Computed values

Within DFT-PBEsol, beta-brass (CuZn) (remark: without LO-TO splitting) is found to have a maximum zone-center phonon frequency (no LO-TO splitting) of 212 cm⁻¹.